DFT results

r2SCAN gives ScCr2Co (space group Pmma) (no spin) a formation energy of 0.09 eV per atom.
r2SCAN gives Zr$_{2}$MoReN$_{4}$ (space group No. 31) a volume of 11.0 Å³ per atom.
r2SCAN+rVV10 predicts that NiBBi (space group P21/m) has a density of 9.59 g/cm³, an energy above competing phases of 79 meV/atom, a cohesive energy of 4.68 eV/atom and a states at Fermi level of 0.38 per eV per atom.
r2SCAN+rVV10 gives Nb$_{3}$P$_{4}$ (space group No. 8) a formation energy of -0.97 eV per atom.